First-principles data

According to r²SCAN, Mn substituting for Zn in CdZnSSe (Pmm2) (under +0.75% of biaxial strain in the (100) plane ({100} on the underlying tetragonal axes), 1 in 8) has a net spin moment of the cell of 5 μB and a largest spin moment on one atom of 4.162 μB. At the PBEsol level, Ta4Nb4C7P (Imm2) shows an energy of formation of -0.28 eV per atom. At the PW91 level, the (100) surface of ordered Ta0.5Nb0.5N (Amm2) (7.4 Å slab) (remark: doubtful: it includes the strain energy of another functional's geometry) shows a surface energy of 2.94 J/m². At the PBE level, S_{As}⁰ in a sheet of AsSbSTe2 (35-atom simulation cell, biaxially strained in-plane by +1.5%) (remark: doubtful) shows a work function of 5.55 eV. At the PBEsol level, the (010) surface of titanium selenide TiSe (Pnma) (6.8 Å slab) shows a mean distance to the nearest neighbour of 2.460 Å, a distance between the film's outermost nuclei of 5.645 Å and a shortest distance between two atoms of 2.414 Å. At the PET-OMat-S (machine-learned potential) level, the (11-20) surface of AuCuSn2 (P-6m2) (4.2 Å film) shows a surface energy of 0.64 J/m². According to optB88-vdW, the (110) surface of HfTiSi4 (F222) (8.4 Å film) (remark: doubtful: it includes the strain energy of another functional's geometry) has a surface energy of 2.27 J/m². At the HSE06@PBE level, the (010) surface of AgBi2S3Br (P21/m) (4.0 Å slab) shows an ionization potential of 6.04 eV. At the PBEsol level, the (11-20) surface of ZnSiAsSb (R3m) (6.1 Å slab) shows a surface energy of 0.61 J/m². At the PBEsol+D3(BJ) level, an isolated sheet of In4TeSe2S (Pm) (2L) shows a hole mass (harmonic mean over directions) of 2.146 m_e. At the PBEsol level, Zn substituting for Al (site 4 of 5) in WMoAl10 (P312) (1 in 40) shows a lattice constant a of 4.876 Å, a lattice constant c of 8.821 Å, a mean distance from the doped site to its 12 nearest neighbours of 2.760 Å and a change in volume per atom of -0.160 %. According to HSEsol, a sheet of Bi3SbAs2Se3Te6 has a theoretical band gap of 0.85 eV. At the r²SCAN+D3(BJ) level, an isolated sheet of Sn2SSe2Te (Pm) (2L) shows a mean distance to the nearest neighbour of 2.683 Å, a height between the outermost atoms of 9.794 Å and a mean spacing of the layers of 6.393 Å. At the MACE-MPA-0 (machine-learned potential) level, the indium gallium scandium nitride In3GaSc2N6 (Cm) shows an elastic Debye temperature of 403.3 K. At the PBEsol level, the (11-20) surface of Co-Al compound CoAl (R-3m) (9.4 Å slab) shows a density of states within about 0.2 eV of the Fermi level of 0.983 states/eV per atom, a spin polarisation near the Fermi level of -40.23 % and a largest spin moment on one atom of 1.067 μB. At the r²SCAN level, As_{Ga}⁰ (site 2 of 2) in ordered Ga0.5Al0.5As (R3m) (simulation box of 32 atoms) shows a mean outward shift of the defect site's first shell of neighbours of 0.127 Å and a largest shift of a host atom of 0.177 Å.